Q: What does a mean-field microkinetic model on rev-vdW-DF2 (worse than guessing on published processes) give for thermal ALD of Ir on Ir(211) using Ir(CH2CHCH2)3 and NH3 (doses: 10 Pa for 2 s then 100 Pa for 10 s, with 5 s purges) (remark: this model missed its lab check; every site acts as a step edge in the model; the precursor already loosens a ligand as it lands; the model has no sink for the precursor's carbon, so any that stays limits growth; by-products leave only because the model's crowding weakens their binding; unlimited, CVD-like growth from an endless supply of gas, with solid C favoured; may be a numerical spike)?
A: The net Ir growth per cycle at 100 °C is 55 atoms/nm².

Q: What does r2SCAN+rVV10 give for a capacitor at V = 0 (film: wurtzite AlN (0001), both electrodes: NiSi2 (111) with Si termination) (monodomain film of 8 cation layers, NiSi2 in the fluorite structure strained to match it, abrupt interfaces) (remark: this method missed its lab check; the electrode is strained by up to 5.8%; an electrode reconstructed; includes any change in the interface's bonding)?
A: The switching-induced shift of the electron injection barrier (P away from minus toward the electrode) is -1.02 eV, the n-type SBH difference between polarization states (away from minus toward the electrode, scaled to large film thickness) is -0.98 eV and the effective screening length λ_eff is -0.032 Å.

Task: estimate the r2SCAN+rVV10 result for the reaction Si-O + NH3 → Si-NH2 + H-O of one molecule with one Si-O bond in organosilicate glass (SiCOH) with one methyl group to each Si (modelled as Si22C22O33H66) (at one 1.65 Å bond picked for a low transition state and for a low product, with the attacked Si bonded to 3 O and 1 C, and the leaving O to 2 Si at an angle of 128° to the bond) (remark: this method missed its lab check on reaction energies; the glass is a bond-switching model).
Answer: reaction energy ΔE referenced to the isolated molecule and the bare glass, negative if favorable -0.11 eV

Task: estimate the rev-vdW-DF2 result for the reaction cyclo[CH(SiCl)CHCHCHCH]* → cyclo[CH(Si)CHCHCHCH]* + Cl* on Si-terminated TaSi2(10-12) (remark: not checked against measurements).
Answer: reaction energy for separately adsorbed reactants and products -0.50 eV

Q: What does rev-vdW-DF2//r2SCAN+rVV10 give for the reaction OH(surface) + HBr(g) → Br(surface) + H2O(g) on amorphous HfO2 with an initial OH coverage of 6.7 nm⁻², after substitution of 1.7 OH/nm² by Br (in-plane supercell area: 1.20 nm2) (remark: not checked against measurements; a rebuilt layer, which a real surface needn't reach; one patch of a glass that a learned potential made)?
A: The mean reaction energy between zero coverage and this coverage is -0.54 eV and the mean energy change of the reaction on going from 0.8 nm⁻² to this coverage is -0.42 eV.

Task: estimate the ωB97X-D3(BJ) result for gaseous TiCl3(O2CH)⁺ (doublet, rearranged, cation of: trichloro(formato)titanium).
Answer: shortest d(Ti–Cl) 2.109 Å and shortest d(Ti–O) 1.925 Å

Task: estimate the harmonic transition-state theory on optB88-vdW//rev-vdW-DF2 result for the reaction H2O* → OH* + H* on Al/Ni-terminated NiAl(110) precovered with 10.7 O per nm² (0.94 nm² cell) (remark: the same calculation in rev-vdW-DF2 missed its lab check on clean surfaces' barriers; the surface itself rearranges; an adsorbed state may be short-lived; the barrier may be too high, as the path starts above the reactants' lowest state).
Answer: log₁₀(k_−1/s⁻¹), reverse step, per site with θ = 1 for each reacting adsorbate, T = 300 °C 0.2

Q: What does HSE06 on r2SCAN geometries give for a Ga atom (bonded to 4 O; 3.75 Å from the defect) at interstitial H (charge -1; as H on metal; nearest metals Zn at 1.8 Å, In at 1.9 Å, Ga at 2.6 Å, Zn at 2.7 Å and Ga at 3.4 Å) in low-density amorphous InGaZnO4 (5.53 g/cm³) (remark: such values missed their lab check; a learned potential made the glass; usually not the lowest form at this charge)?
A: The ⁷¹Ga quadrupole coupling C_Q (eQV_zz/h) is 12.6 MHz.

Task: estimate the r2SCAN+rVV10//rev-vdW-DF2 result for H loss from SiH3Cl* to give SiH2Cl* and H* on the Si-terminated (210) facet of HfSi (axis convention b < c < a) (remark: the same calculation in rev-vdW-DF2 missed its lab check; it probably has a faster way to split).
Answer: E_TS − E_IS, with the adsorbed reactant as initial state 0.31 eV and apparent activation energy relative to the gas-phase reactant -1.35 eV

Q: What does ωB97M-V/C-PCM//B3LYP-D4 give for aqueous Ge-Si oxidation by CH3CO3H (SiGe cluster model: GeH(SiH3)(OH)-SiH3) (3 additional explicit water molecules, 1 M etchant, stepwise oxidation) (remark: this method missed its lab check; the change with temperature is unreliable; ωB97M-V's barriers for Ge and SiGe are far above those from measured etch rates)?
A: The log10(k_Eyring/s⁻¹) per bond at 80 °C with 1 mol/L etchant is -2.2.

Task: estimate the PBEsol ΔSCF on r2SCAN+rVV10 geometries result for an N atom (in H9NSi3; bonded to 3 Si, and to Mg of the surface) of reacted trisilylamine (rearranged) on pristine MgO (100) facet (adsorbed at a surface density of 0.71 × 10¹⁴ per cm²) (remark: not checked against measurements; other products may be lower).
Answer: N 1s XPS peak shift in binding energy, referenced to N with 3 bonded Si neighbours in SiH3(NSi2H6) vapour -2.49 eV

Q: What does r2SCAN+rVV10 give for tetragonal (P42/nmc) Hf0.5Zr0.5O2 doped with 6.25 at.% Ge (cation basis) (in-plane lattice fixed to the polar phase's (111) plane at 0% biaxial strain, most stable orientation of this phase, one Hf15Zr15Ge2O64 special quasirandom structure) (remark: not checked against measurements)?
A: The ⟨ε_∞⟩ is 4.86.

Task: estimate the ωB97X-D3(BJ) result for gaseous MoOBr⁺ (triplet, cation of: bromooxomolybdenum).
Answer: harmonic frequency 1 of 3 (lowest to highest) 153 1/cm, harmonic frequency 2 of 3 (lowest to highest) 353 1/cm and harmonic frequency 3 of 3 (lowest to highest) 1165 1/cm

Q: What does RPBE//rev-vdW-DF2 give for the H-transfer step from adsorbed CH3CH(CH2)OH to the Rh(111) surface, CH3CH(CH2)OH* → CH3C(CH2)OH* + H* (remark: not checked against measurements)?
A: The reaction energy for separately adsorbed reactants and products is -0.05 eV.

Task: estimate the ωB97X-D3(BJ) result for gaseous Fe(chd)(CO)2⁻ (doublet, anion of: dicarbonyl(1,3-cyclohexadiene)iron).
Answer: lowest spin population on any one carbonyl ligand from Hirshfeld analysis -0.06 and maximum Hirshfeld spin population on a single CO ligand -0.05

Task: estimate the PBE0-D3(BJ)/SMD//B3LYP-D4 result for the aqueous cleavage of the Si-Si bond of Si(SiH3)F2-SiH3 (a cluster model of silicon) by HF2⁻ with NH4⁺ (3 further explicit waters, etchant at 1 mol/L, its parts already together, associative path) (remark: this method missed its lab check; the change with temperature is unreliable; rough, as its top isn't a saddle; B3LYP-D4 and ωB97M-V disagree, so the saddle may be misplaced).
Answer: decadic logarithm of the Eyring–Polanyi rate per bond in s⁻¹ at 80 °C with the pre-formed etchant complex at 1 mol dm⁻³ 1.0

Task: estimate the RPBE on rescaled rev-vdW-DF2 geometries result for a single B-for-Ni substitution 4.0 Å under the mixed Ni–Si termination of NiSi(111) (lattice parameters b < a < c) (remark: the same calculation in rev-vdW-DF2 missed its lab check on pure metals).
Answer: reaction energy for substituting B for Ni, consuming BH3(g) and releasing 3/2 H2(g) and ferromagnetic Ni(s) 1.70 eV

Q: What does rev-vdW-DF2 give for pseudomorphic W on monolayer WS2 (remark: the same calculation in r2SCAN+rVV10 missed its lab check on wetting)?
A: The energy cost per film atom of growing monolayer 1 from strain-free bulk metal (negative when wetting is favoured) is 3.48 eV, the differential formation energy per atom of monolayer 2 (reference: unstrained bulk metal) is -0.40 eV, the differential formation energy per atom of monolayer 3 (reference: unstrained bulk metal) is 1.05 eV, the Δγ for the first monolayer, bulk-metal reference is 6.40 J/m² and the binding energy per atom of the first monolayer relative to free atoms (positive = bound) is 5.25 eV.

Q: What does r2SCAN meta-GGA give for HfO2:Sr (3.12 cat%) in the monoclinic P21/c phase with compensating V_O on 1.56% of sites (in-plane lattice fixed to the polar phase's (111) plane at 0% biaxial strain, most stable orientation of this phase, one Hf31SrO63 special quasirandom structure) (remark: not checked against measurements; the monoclinic phase is strongly distorted)?
A: The direction-averaged clamped-strain static permittivity is 25.6, the out-of-plane static dielectric constant at constant strain, long axis about 55° and twofold axis about 55° off the film normal, the normal lying in its acute angle is 20.6, the ⟨ε_∞⟩ is 4.48, the lowest eigenvalue of the clamped static dielectric tensor is 15.7, the intermediate principal static κ at fixed strain is 22.9 and the ε_max^S (static, largest principal value) is 38.2.

Task: estimate the DFT-LDA result for w-ZnO:Be with Be at 25% of cation sites ((0001)-oriented film at -3% biaxial strain, single Zn36Be12O48 special quasirandom structure, monodomain) (remark: the same calculation in r2SCAN+rVV10 missed its lab check; functionals disagree widely).
Answer: effective thin-film piezoelectric coefficient d33,f (substrate-clamped, along the surface normal) 2.13 pm/V

Task: estimate the HSE06-D3//r2SCAN+rVV10 result for HfCp2Cl2 adsorbed on diamond(100)-(2×1), with one H on each dimer atom (non-dissociative adsorption, θ = 0.99 nm⁻²) (remark: not checked against measurements).
Answer: electronic adsorption energy ΔE_ads, exothermic negative -0.70 eV

Task: estimate the ωB97M-V/SMD//B3LYP-D4 result for the aqueous cleavage of the Mo-O bond of MoO2(OH)-OMoO2OH (a cluster model of MoO3) by HCl (3 further explicit waters, etchant at 1 mol/L, its parts already together, a path on which the metal first binds the new group) (remark: this method missed its lab check; includes the metal's uptake of water; the metal may hold too few waters; forms with a further bridge, which can be much lower, were left out).
Answer: product-complex free energy at 25 °C, referenced to the free reactants 14.6 kJ mol⁻¹

Q: What does ωB97X-D3(BJ) give for gaseous RuH2(CO)⁺ (doublet, rearranged, cation of: carbonyldihydridoruthenium) (remark: a ground state's spin is unsure)?
A: The shortest d(Ru–H) is 1.645 Å and the Ru–C separation is 1.859 Å.

Task: estimate the r2SCAN+rVV10 result for an isolated Cu adatom on the bare GaN(10-10) surface.
Answer: adatom–N bond length (shortest) at the most stable site 1.90 Å, vertical distance above the outermost atom of the clean surface, at the minimum-energy site 1.44 Å, Bader charge at the most stable site 0.22 e and adatom spin moment magnitude (Hirshfeld) at the preferred adsorption site 0.48 μ_B